According to r²SCAN+rVV10, HgCd3Te4 (P-4m2) has a formation energy from the elements of -0.42 eV per atom.

According to r²SCAN, V2InO5 (Cmcm, No. 63) has a formation energy from the elements of -2.36 eV per atom.

At the r²SCAN level, Co5LaP3 (Cmcm, No. 63) shows a formation energy from the elements of -0.72 eV per atom.

According to r²SCAN, a chemically disordered alloy of Gd2Ti0.5Ru1.5O7 (Fd-3m, No. 227) has a formation energy from the elements of -2.69 eV per atom.

At the r²SCAN level, a random alloy of Ta0.75Mo2.25B2 (P4/mbm) shows a formation energy from the elements of -0.50 eV per atom.

At the r²SCAN level, a chemically disordered alloy of Co1.5Pd0.5MnAl (Fm-3m, No. 225) shows a formation energy from the elements of -0.45 eV per atom.

At the r²SCAN+rVV10 level, RhBiS2 (P3m1, No. 156) shows a formation energy from the elements of -0.46 eV per atom.

At the r²SCAN level, a random alloy of Ga0.938Cu0.062N (P63mc) shows a formation energy from the elements of -0.53 eV per atom.

At the r²SCAN+U+rVV10 level, TiPaCl6 (C2/m, No. 12) shows a formation energy from the elements of -2.05 eV per atom.

At the r²SCAN level, a chemically disordered alloy of Sc0.5Y0.5AlO3 (Pnma, No. 62) shows a formation energy from the elements of -3.58 eV per atom.

According to r²SCAN, TiHf4N5 (I4/m, No. 87) has a formation energy from the elements of -1.89 eV per atom.

According to r²SCAN, a chemically disordered alloy of Cu2ZnSiSe3S (Pmn21, No. 31) has a formation energy from the elements of -0.53 eV per atom.

At the r²SCAN level, HfCu2Te2Se (C2/m, No. 12) shows a formation energy from the elements of -0.67 eV per atom.

At the r²SCAN+rVV10 level, Co2Pr2I (P63/mmc, No. 194) shows a formation energy from the elements of -0.58 eV per atom.

According to r²SCAN, a random alloy of Gd0.75Sc0.25AlO3 (Pnma) has a formation energy from the elements of -3.55 eV per atom.

At the r²SCAN+rVV10 level, a random alloy of ZnTe0.111Se0.889 (F-43m) shows a formation energy from the elements of -0.79 eV per atom.

According to r²SCAN, M'-type TaLuO4 has a formation energy from the elements of -3.52 eV per atom.

At the r²SCAN+rVV10 level, a chemically disordered alloy of Mg0.5Zn0.5Se (P63mc, No. 186) shows a formation energy from the elements of -1.12 eV per atom.

According to r²SCAN, a random alloy of YMo0.25Mn0.75B4 (Pbam) has a formation energy from the elements of -0.64 eV per atom.

At the r²SCAN level, NbRuP (Pnma) shows a formation energy from the elements of -0.93 eV per atom.

According to r²SCAN, a chemically disordered alloy of ZnGe0.25Si0.75P2 (I-42d, No. 122) has a formation energy from the elements of -0.38 eV per atom.

At the r²SCAN level, a chemically disordered alloy of Ta0.75Zr2.25AlC2 (P63/mmc, No. 194) shows a formation energy from the elements of -0.81 eV per atom.

According to r²SCAN, Sc2TeS (R3m, No. 160) has a formation energy from the elements of -1.72 eV per atom.

According to r²SCAN, a random alloy of Lu0.75Bi0.25VO4 (I41/amd) has a formation energy from the elements of -2.96 eV per atom.